First-principles data

Q: What does r2SCAN+rVV10 give for MoCl₅ on free-standing monolayer MoS₂ with 1/16 of the top-layer S atoms removed (molecular adsorption, coverage 0.72 nm⁻²) (remark: the gap nearly closes, so it's sensitive to the cell and method; at best metastable, as a reacted form is lower in r2SCAN+rVV10)?
A: The shortest nonbonded distance from adsorbate Mo to surface S is 4.04 Å and the largest change in Mo-Cl bond length on adsorption is 0.018 Å.